Simulation summary

crystal & system & method & electron affinity [eV] \\
\hline
(110)-oriented chalcopyrite MgSnAs$_{2}$ surface & film thickness 10.8 Å & DFT (PBEsol) & 4.44 \\